Simulation summary

Calculations on a surface N atom (bonded to 2 H and Si, and to In of the adsorbate; 0.1 Å below the adsorbate-free surface's top heavy atom) beside the adsorbed product of the step N-H* + InMe3 → N-InMe2* + CH4 on Si(100)-(2×1):H,NH<sub>2</sub> with one of each on every dimer and all NH<sub>2</sub> along the same edge of the row (coverage 0.85 × 10¹⁴ cm⁻²) with r2SCAN on r2SCAN+rVV10 geometries (remark: the product may have lower forms) yield a Bader charge of N (ground state) of -1.59 e and a Bader charge of N (with the core hole, counting its charge) of -1.39 e.
With ωB97M-V//r2SCAN+rVV10, we obtain for the reaction GaCl3(g) → GaCl2* + Cl* (dissociative adsorption; GaCl2 goes to the As atom and Cl to the Ga atom) at two bonded surface atoms (bare Ga and bare As) on clean (111)A surface of GaAs with 2×2 reconstruction (slab model with a 1.66 nm² lateral cell) (remark: not checked against measurements) an adsorption energy before reaction (negative if bound) of -1.82 eV and a reaction energy (from the separated reactants to the product, at the best site found) of 0.21 eV.
With r2SCAN+rVV10, we obtain for the band of the O-H stretch of weakly hydrogen-bonded OH bonded to Si (the lower in wavenumber of 2 such; one mode per cell) at the reacting site before the step Sn-O-H* + HfCl4 → Sn-O-HfCl3* + HCl (earlier: SnCl4 binds at O-H and loses Cl as HCl, then H2O replaces the grafted group's Cl with OH, releasing HCl (three times)) on (101) surface of α-cristobalite SiO<sub>2</sub> with 4.9 Q³ silanols/nm² (computational cell 1.6 nm² in area) (remark: such values missed their lab check in r2SCAN+rVV10; rough for a hydrogen-bonded group) an anharmonic wavenumber (Morse estimate) of 3480 cm-1.
Calculations on the reaction CH2NH* → CH2N* + H* on Si/Ti-terminated Ti5Si3(0001) with harmonic transition-state theory on r2SCAN+rVV10//rev-vdW-DF2 (remark: the same calculation in rev-vdW-DF2 missed its lab check on barriers; run without spin, with rev-vdW-DF2's change with spin added; the program warned about an electronic state) yield a log10 of the forward rate constant in s⁻¹ (200 °C) of 8.6, a log10 of the forward rate constant in s⁻¹ (300 °C) of 9.5, a log10 of the forward rate constant in s⁻¹ (400 °C) of 10.1, a log10 of the backward rate constant in s⁻¹ (300 °C, per site at unit coverages) of -6.4 and a log10 of the reaction probability per collision from the gas (300 °C) of 0.0.
With optB88-vdW on rev-vdW-DF2 geometries, we obtain for an ordered monolayer of the thiol C8H18S (R-SH → RS* + ½ H2, R = octyl) on Re(0001) (clean surface) (remark: not checked against measurements; a small difference, which magnifies errors) a reaction energy per added molecule (on going from 3.81 to 4.36 per nm², negative if favourable) of -2.0 eV and a reaction energy per added molecule (on going from 4.36 to 5.08 per nm², negative if favourable) of -2.2 eV.
With B3LYP-D4/C-PCM, we obtain for the fourth intermediate in the aqueous cleavage of the Si-O bond of SiF3-OSi(OH)3 (a cluster model of SiO2) by F⁻ (4 further explicit waters, etchant at 1 mol/L, associative path; at this point: adduct) a Si-O distance (bond to the leaving group) of 1.920 Å.
With HSE06, we obtain for a F interstitial (F<sub>i</sub>) in fluorite calcium fluoride (overall spin moment 1 μB when the defect charge is 0, 0 μB when it is -1) (remark: such values missed their lab check) an effective phonon energy (charge 0, along the 0/-1 configuration coordinate) of 41 meV, a relaxation energy (charge -1, from the geometry of charge 0) of 2.77 eV, a Huang Rhys factor (charge -1, from the geometry of charge 0) of 67, an effective phonon energy (charge -1, along the 0/-1 configuration coordinate) of 38 meV and an emission width at 0 K (electron capture at charge 0) of 0.91 eV.
Calculations on C incorporated on the B sublattice next to Mg incorporated on the B sublattice (C<sub>B</sub>–Mg<sub>B</sub>) in cubic boron nitride (lowest-energy structure taken separately for each charge) with r2SCAN (remark: not checked against measurements) yield a transition level above valence band (0/-2) of 4.91 eV, a pressure coefficient of the transition level's height above the valence band (0/-2) of 17 meV/GPa and a pressure coefficient of the transition level's depth below the conduction band (0/-2) of -14 meV/GPa.
With rev-vdW-DF2, we obtain for CuI adsorbed on Al-terminated θ-CuAl2(001) precovered with 6.8 CH3 per nm² (1.46 nm² cell) (remark: the surface itself rearranges; the layer rearranges into a higher form than its reference, and a lower one may exist) a net Bader charge on the adsorbate of -0.82 e, a work function change on adsorption of 0.41 eV and a highest harmonic wavenumber of the adsorbate of 273 cm-1.
Calculations on the aqueous cleavage of the Ge-O bond of Ge(OH)3-OGe(OH)3 (a cluster model of GeO2) by acid hydrolysis with H3O⁺ (4 further explicit waters, etchant at 1 mol/L, associative path) with B3LYP-D4/C-PCM (remark: this method missed its lab check; probably too high, as the hydronium must stay beside the bond) yield a Gibbs energy rise at 25 °C (between the two points that set ωB97M-V's barrier) of 33.8 kJ/mol.
With rev-vdW-DF2, we obtain for an antiparallel bilayer of CdI2-type ZnCl2 on HfS2 in AbC CbA stacking (anion positions in capital letters, lowest plane first, strained to remove the lattice mismatch) (remark: not checked against measurements) an energy relative to AbC AcB stacking of 56.74 meV per unit cell, an interlayer spacing between the facing atomic planes of 3.564 Å and an electrostatic potential step (vacuum above minus below) of 98.2 mV.
With HSE06 on r2SCAN geometries, we obtain for an O atom (bonded to 3 In; 3.63 Å from the defect) at interstitial H (charge -1; as a hydroxyl; nearest metals Ga at 2.5 Å, In at 2.7 Å, Ga at 3.1 Å, In at 3.2 Å and Ga at 3.2 Å) in amorphous ternary oxide containing indium and gallium in a mole ratio of 1 to 2 (remark: such values missed their lab check; a learned potential made the glass; the structure isn't a minimum in HSE06; metals trap two of the electrons, and in HSE06 such forms are almost never as stable as charge +1; includes a lasting rearrangement of the glass) a quadrupole coupling C_Q of ¹⁷O of 4.89 MHz.